Calculated properties

HISS gives a peroxide-type STH defect (q = +2) in a-InGaZnO (In/Ga/Zn = 3/1/2) (averaged over sites at the valence band maximum, Fermi level at the CBM, relative to the defect-free film) (remark: a learned potential made the glass; not checked against measurements, and a related check on crystals missed) a formation energy in charge state +2 of 3.39 eV.

rev-vdW-DF2 gives N(CH3)2 adsorbed on the Cl-precovered (7.5 nm⁻²), Al/Ni-terminated NiAl(110) surface (A = 0.94 nm²) (remark: this method missed its lab check on clean surfaces) a ΔEf (vs. CH4(g), NH3(g), H2(g)) of 1.67 eV and an adsorption energy penalty vs. the clean surface (positive = weaker binding) of 0.20 eV.

rev-vdW-DF2 gives Rh(CH3)(CO)2 adsorbed on the Rh(211) surface (remark: this method missed its lab check) an energy of formation from Rh(s), CH4(g), H2O(g) and H2(g) of 2.04 eV.

optB88-vdW//rev-vdW-DF2 gives CHCHCHCHCCHO adsorbed on the Ir(211) surface (remark: the same calculation in rev-vdW-DF2 missed its lab check) a ΔEf (vs. CH4(g), H2O(g), H2(g)) of 4.81 eV.

RPBE//rev-vdW-DF2 gives CH2C(O)CHO adsorbed on the Cu(111) surface (remark: the same calculation in rev-vdW-DF2 missed its lab check) a ΔEf (vs. CH4(g), H2O(g), H2(g)) of 6.02 eV.

RPBE//rev-vdW-DF2 predicts that CCCHO adsorbed on the Ru(10-15) surface (remark: the same calculation in rev-vdW-DF2 missed its lab check) has a ΔEf (vs. CH4(g), H2O(g), H2(g)) of 4.27 eV.

rev-vdW-DF2 gives cyclic CH2CH2CHCHCH adsorbed on Si-terminated Mo5Si3(110) (remark: this method missed its lab check) an E_f (vs. CH4(g), H2(g)) of 4.13 eV.

RPBE//rev-vdW-DF2 predicts that CH2CHC adsorbed on Si-terminated C54-TiSi2(111) (remark: the same calculation in rev-vdW-DF2 missed its lab check) has an E_f (vs. CH4(g), H2(g)) of 4.34 eV.

RPBE//rev-vdW-DF2 gives SiH2Cl adsorbed on the Mo(321) surface (remark: the same calculation in rev-vdW-DF2 missed its lab check; some starts fell apart, so it may be short-lived) a ΔEf (vs. SiH4(g), HCl(g), H2(g)) of -2.70 eV.

rev-vdW-DF2 predicts that AlH(acac) adsorbed on Al/Co-terminated CoAl(110) (acac: acetylacetonate) (remark: this method missed its lab check) has an energy of formation from Al(s), CH4(g), H2O(g) and H2(g) of 1.39 eV.

r²SCAN predicts that an N vacancy near the interface of Si2N2O on Si(001) (3.2 Å into the amorphous Si2N2O from interface 2, at a site bonded to 3 Si, Fermi level at the VBM of Si, against N2 molecules) (remark: one site in one model; not checked against measurements) has a defect formation energy in charge state +1 of 3.30 eV, a defect formation energy in charge state 0 of 4.10 eV and a defect formation energy in charge state -1 of 4.71 eV.

HISS gives fluorine incorporated in place of oxygen in an amorphous oxide of In, Ga and Zn in the atomic ratio 2:1:2 (at an O site with original Zn–O bonds of 1.93 and 1.93 Å and In–O bonds of 2.16 and 2.22 Å, EF at the CBM, referenced to ½F2 and ½O2) (remark: a learned potential made the glass; not checked against measurements; one site in one model) a formation energy in charge state +1 of -0.30 eV.